Calculated properties

Task: estimate the r2SCAN result for TiCu4Au in F-43m.
Answer: mean Bader charge (Ti) 1.53 e, mean Bader charge (Cu) -0.17 e and mean Bader charge (Au) -0.85 e

Task: estimate the r2SCAN+U+rVV10 result for C12H24Ca2N6NiO24 in P-1.
Answer: mean Bader charge (Ca) 1.66 e, mean Bader charge (Ni) 1.35 e, mean Bader charge (C) 0.98 e, mean Bader charge (O) -1.09 e, mean Bader charge (N) -0.57 e and mean Bader charge (H) 0.55 e

Task: estimate the r2SCAN+U result for ZrV2F8 in C2/m.
Answer: mean Bader charge (Zr) 2.88 e, mean Bader charge (V) 1.66 e and mean Bader charge (F) -0.77 e

Task: estimate the r2SCAN+rVV10 result for CsKPbSe2 in C2/m.
Answer: mean Bader charge (Cs) 0.79 e, mean Bader charge (K) 0.78 e, mean Bader charge (Pb) 0.58 e and mean Bader charge (Se) -1.07 e

Task: estimate the r2SCAN result for Sr3AlGe2 in Pnma.
Answer: mean Bader charge (Sr) 1.30 e, mean Bader charge (Al) 0.57 e and mean Bader charge (Ge) -2.23 e

Q: What does r2SCAN give for La5Sn3C in P63/mcm?
A: The mean Bader charge (La) is 1.41 e, the mean Bader charge (Sn) is -1.70 e and the mean Bader charge (C) is -1.96 e.

Task: estimate the r2SCAN result for La3Zr2TaN6 in C2/m.
Answer: mean Bader charge (La) 1.39 e, mean Bader charge (Zr) 2.19 e, mean Bader charge (Ta) 2.41 e and mean Bader charge (N) -1.83 e

Q: What does r2SCAN give for Ti5Ge3C in P63/mcm?
A: The mean Bader charge (Ti) is 1.32 e, the mean Bader charge (Ge) is -1.60 e and the mean Bader charge (C) is -1.83 e.

Task: estimate the r2SCAN result for Ag4Sb in I4/m.
Answer: mean Bader charge (Ag) 0.00 e and mean Bader charge (Sb) -0.01 e

Q: What does r2SCAN give for Rh2AgSn in Fm-3m?
A: The mean Bader charge (Rh) is -0.41 e, the mean Bader charge (Ag) is 0.04 e and the mean Bader charge (Sn) is 0.77 e.

Task: estimate the r2SCAN result for NiRhSn4 in P4/mmm.
Answer: mean Bader charge (Ni) -0.54 e, mean Bader charge (Rh) -0.96 e and mean Bader charge (Sn) 0.38 e

Q: What does r2SCAN give for Rh2PtSn in P4/mmm?
A: The mean Bader charge (Rh) is -0.21 e, the mean Bader charge (Pt) is -0.61 e and the mean Bader charge (Sn) is 1.03 e.

Task: estimate the r2SCAN+rVV10 result for CH6Cl3PZn in P1.
Answer: mean Bader charge (Zn) 1.16 e, mean Bader charge (C) -0.78 e, mean Bader charge (P) 2.70 e, mean Bader charge (H) -0.18 e and mean Bader charge (Cl) -0.66 e

Q: What does r2SCAN+U give for KCdNpBr6 in P-31c?
A: The mean Bader charge (K) is 0.87 e, the mean Bader charge (Cd) is 1.11 e, the mean Bader charge (Np) is 2.01 e and the mean Bader charge (Br) is -0.67 e.

Q: What does r2SCAN give for Y2Ru2Al in Immm?
A: The mean Bader charge (Y) is 1.58 e, the mean Bader charge (Ru) is -2.16 e and the mean Bader charge (Al) is 1.15 e.

Task: estimate the r2SCAN+U result for Ba2FeO3F in P4/nmm.
Answer: mean Bader charge (Ba) 1.57 e, mean Bader charge (Fe) 1.80 e, mean Bader charge (O) -1.36 e and mean Bader charge (F) -0.87 e

Q: What does r2SCAN give for Ba2LaRhO6 in C2/m?
A: The mean Bader charge (Ba) is 1.58 e, the mean Bader charge (La) is 2.05 e, the mean Bader charge (Rh) is 1.85 e and the mean Bader charge (O) is -1.18 e.

Task: estimate the r2SCAN result for Mg2PtAg in Pmmm.
Answer: mean Bader charge (Mg) 1.60 e, mean Bader charge (Pt) -2.01 e and mean Bader charge (Ag) -1.19 e

Q: What does r2SCAN give for La4Pd12Zn in Im-3m?
A: The mean Bader charge (La) is 1.54 e, the mean Bader charge (Pd) is -0.53 e and the mean Bader charge (Zn) is 0.24 e.

Task: estimate the r2SCAN result for Pr5Si3N9 in Cmce.
Answer: mean Bader charge (Pr) 1.98 e, mean Bader charge (Si) 3.16 e and mean Bader charge (N) -2.15 e

Task: estimate the r2SCAN result for BaPd3Sn in Imma.
Answer: mean Bader charge (Ba) 1.35 e, mean Bader charge (Pd) -0.56 e and mean Bader charge (Sn) 0.33 e

Q: What does r2SCAN give for LuZn3GaO6 in R3m?
A: The mean Bader charge (Lu) is 2.18 e, the mean Bader charge (Zn) is 1.30 e, the mean Bader charge (Ga) is 1.96 e and the mean Bader charge (O) is -1.34 e.

Q: What does r2SCAN+U give for NaYbFeO3 in C2/m?
A: The mean Bader charge (Na) is 0.85 e, the mean Bader charge (Yb) is 2.03 e, the mean Bader charge (Fe) is 1.44 e and the mean Bader charge (O) is -1.44 e.

Q: What does r2SCAN give for Sr2Mg3AlSn4 in P-4m2?
A: The mean Bader charge (Sr) is 1.40 e, the mean Bader charge (Mg) is 1.46 e, the mean Bader charge (Al) is 0.63 e and the mean Bader charge (Sn) is -1.95 e.